{"formula": "gadolinium copper oxide Gd₃CuO₆", "sg": "P1̄", "case": "double counting: following, bands: r2scan, kelvin: 600", "xc": "r2SCAN+DMFT at 600 K with no U on the anions, paramagnetic", "largest dynamically screened local magnetic moment along a single axis in the paramagnetic phase (DMFT) [μB]": 0.00, "maximum root-mean-square z component of the instantaneous local moment in DMFT [μB]": 0.74}
{"formula": "Br₂I₂Sn", "sg": "C2/c", "case": "(100) surface", "xc": "r2SCAN+rVV10", "surface formation energy [J/m^2]": 0.1}
{"formula": "RhZn4", "sg": "I4/m", "xc": "the RPA on a reaction (on r2SCAN's orbitals)", "ΔE_rxn (RPA) for loss of Zn(s) [eV per Zn atom]": -0.07}
{"formula": "NiTeO4", "sg": "P21/c", "case": "(010) surface", "xc": "r2SCAN+U", "surface formation energy [J/m^2]": 1.2}
{"formula": "CaPd5As2", "sg": "I4/mmm", "xc": "r2SCAN", "mass per unit volume [g/cm3]": 8.77, "signed distance to the hull of all other phases (positive above) [meV/atom]": 214, "total density of states (TDOS) at EF [per eV per atom]": 0.65}
{"formula": "Ni3Sn4", "sg": "C2/m", "case": "(510) surface, no spin", "xc": "PBEsol", "surface formation energy [J/m^2]": 1.1}
{"formula": "yttrium aluminum silicide Y₂Al₃Si₂", "sg": "C2/m", "xc": "r2SCAN", "ΔHf [eV per atom]": -0.6}
{"formula": "Ca-Ni-In compound CaNiIn₅", "sg": "P4/mmm", "xc": "revTPSS", "mean atomic volume [Å^3/atom]": 22}
{"formula": "spinel CoCr₂O₄", "xc": "r2SCAN", "max. atomic moment [μB]": 2.42, "magnetization [T]": 0.49, "ferromagnetic stabilization energy relative to the lowest competing magnetic order [meV per magnetic atom]": -83, "measured": "saturation moment per atom 0.0257 μB (spinel, 0 K)"}
{"formula": "BaFPZn", "sg": "P4/nmm", "xc": "AFQMC on cohesion (against r2SCAN)", "AFQMC correction to the cohesive energy [eV per atom]": -0.11}
{"formula": "titanium niobium carbide TiNb₂C₃", "sg": "Immm", "xc": "r2SCAN", "magnetization M [μB per atom]": 0.0}
{"formula": "calcium gold arsenide CaAuAs", "sg": "P6₃/mmc", "case": "(101̄3) surface", "xc": "r2SCAN+rVV10", "work function [eV]": 3.1}
{"formula": "BaSr2(PO4)2", "sg": "R-3m", "xc": "AFQMC on cohesion (with the RPA's size correction)", "cohesive energy from auxiliary-field quantum Monte Carlo [eV per atom]": 5.80, "fraction of the cohesive energy due to electron correlation [%]": 34.3}
{"formula": "potassium copper zinc telluride KCuZnTe₂", "sg": "I4̄m2", "xc": "derived from the RPA on the volume (on r2SCAN's orbitals)", "density (RPA) [g/cm3]": 5.189, "measured": "KCuZnTe2 (tetragonal, I4/mmm): density 5.172 g/cm³ (X-ray density)"}
{"formula": "rubidium strontium chloride RbSrCl₃", "sg": "R3̄", "xc": "r2SCAN", "bulk modulus [GPa]": 18}
{"formula": "half-Heusler FeSbTi", "case": "(100) surface", "xc": "r2SCAN", "surface formation energy [J/m^2]": 1.6}